r2SCAN predicts that AmLi6O6 (space group #166) has a ΔH_f of -2.2 eV atom⁻¹.
r²SCAN+rVV10 predicts that CeYBr6 (space group C2/m) has a ΔH_f of -2.1 eV atom⁻¹.
r2SCAN gives MgCo4Zn8 (space group I4/mmm) a ΔH_f of -0.1 eV atom⁻¹.
r2SCAN gives AlZn4Pt5 (space group #123) a ΔH_f of -0.7 eV atom⁻¹.
r²SCAN+rVV10 gives Al2CaI8 (space group #12) a ΔH_f of -1.0 eV atom⁻¹.
r2SCAN predicts that Rb2SiF6 (space group #186) has a ΔH_f of -3.4 eV atom⁻¹. In the lab, Rb2SiF6 (Fm-3m) shows a formation enthalpy of -2838 kJ/mol (single crystal, 298 K).
r2SCAN gives Ba4MgCd (space group P4/mmm) a ΔH_f of -0.1 eV atom⁻¹.
r2SCAN predicts that VIn3Mg2S8 (space group #166) has a ΔH_f of -1.1 eV atom⁻¹.
r2SCAN predicts that Mg5Au2Bi2 (space group Cmce) has a ΔH_f of -0.4 eV atom⁻¹.
r²SCAN+rVV10 predicts that SnScTe3 (space group #11) has a ΔH_f of -0.8 eV atom⁻¹.
r2SCAN predicts that In3Ta4Y2C3 (space group #15) has a ΔH_f of -0.6 eV atom⁻¹.
r2SCAN gives ordered ZnIn0.5Ga2.5 (space group #71) a ΔH_f of 0.1 eV atom⁻¹.
r²SCAN+rVV10 gives PdHo5Sb2 (space group #62) a ΔH_f of -1.0 eV atom⁻¹.
r2SCAN gives Sn6Co3Fe2Mn (space group #10) a ΔH_f of 0.0 eV atom⁻¹.
r2SCAN gives SrTaO2N (space group Cc) a ΔH_f of -2.7 eV atom⁻¹.
r²SCAN+rVV10 predicts that PbGeS3 (space group #14) has a ΔH_f of -0.5 eV atom⁻¹.